First-principles data

| formula | symmetry | system | theory | remark | result |
|---|---|---|---|---|---|
| HCO adsorbed on the Mo(110) surface with 2.3 preadsorbed EtCp ligands per nm² | - | A = 1.75 nm² | optB88-vdW//rev-vdW-DF2 | the same calculation in rev-vdW-DF2 missed its lab check on clean surfaces; the clean surface's cell may differ in width | adsorption energy relative to that on the clean surface (positive = destabilized) 0.12 eV |
| CdI2-type HfS2 | - | substitutional Sr on the Hf site | r2SCAN+rVV10 with HSE06 band edges | a charge may not be stable | charge-state transition level (2+/0) referenced to the VBM 0.52 eV; charge-state transition level (2+/0) under the CBM 1.33 eV; charge-state transition level (0/2-) referenced to the VBM 0.77 eV; charge-state transition level (0/2-) under the CBM 1.09 eV |
| CHC(O)O/Ir(100) | - | - | optB88-vdW//rev-vdW-DF2 | the same calculation in rev-vdW-DF2 missed its lab check | reaction energy to form it from the gases CH4, H2O and H2 2.12 eV |
| rutile SnO2 | P42/mnm | In on Sn's site next to Nb on Sn's site, in its lowest form at each charge | DD-r2SCAN | the supercell may bias an open shell's anisotropy; not checked against measurements | lowest principal elastic dipole moment at charge +1 and EF = Ev (positive sign: defect expands the lattice) -1.5 eV; elastic dipole P_mid (intermediate eigenvalue, positive for outward expansion of the crystal), charge +1, EF = VBM 4.5 eV; elastic dipole tensor, max. principal value (q = +1, EF at VBM, > 0 for expansion) 10.8 eV |
| hydroxylated m-HfO2(-111) with terminal and bridging OH coverages of 2.3 and 2.3 nm⁻² | - | W atom (in Cl5W; bonded to 5 Cl, and to O of the surface) of reacted WCl6 (split into Cl5W (on Hf and O) and Cl (on Hf)), coverage 0.76 × 10¹⁴ cm⁻² | PBEsol ΔSCF on r2SCAN+rVV10 geometries | not checked against measurements; other products may be lower; less sure, as electrons probably drifted into a level that the hole pulls down; less sure for a transition metal in a compound | tungsten 4f7/2 core-electron binding energy shift (ΔCEBE) from W bonded to 6 Cl in gaseous WCl6 -2.09 eV |
| a-In–Ga–Zn–O with cation ratio In:Ga:Zn = 2:1:3 | - | 13 O atoms (those within 4 Å of the defect) at interstitial H (charge -1; as H on metal; nearest metals Zn at 1.7 Å, In at 1.9 Å, Zn at 2.9 Å, Zn at 3.4 Å and Ga at 3.5 Å) | r2SCAN | not checked against measurements; a learned potential made the glass; usually not the lowest form at this charge; includes a lasting rearrangement of the glass; without the cell's charged background, about 0.2 eV higher per unit of positive charge | mean initial-state chemical shift in O 1s binding energy with respect to the same sites in the defect-free host -0.05 eV |
| perovskite-type CaTiO3 with 2 Ca replaced by K and 1 O removed, per 8 formula units | - | unstressed, most stable arrangement identified, Pm space group, pseudo-cubic notation with a ≤ b ≤ c | PBEsol | not checked against measurements; the perovskite cell's tilts and polarity may come from its cation order | ⟨B–X–B⟩ angle (B = octahedral cation, X = bridging anion) 159.3 ° |
| low-density amorphous InGaZnO4 (5.53 g/cm³) | - | Ga atom (bonded to 4 O; 3.51 Å from the defect) at an O vacancy with one H 2.5 Å away (charge -1; as H on metal; the missing O was bonded to 4 In; the metals nearest to the vacant site are In at 1.9 Å, In at 2.0 Å, In at 2.5 Å, In at 2.7 Å and Ga at 3.6 Å) | LAK on r2SCAN geometries | such values missed their lab check; a learned potential made the glass; metals trap two of the electrons, and in HSE06 such forms are almost never as stable as charge +1; includes a lasting rearrangement of the glass | C_Q (e²qQ/h) of ⁷¹Ga -12.0 MHz |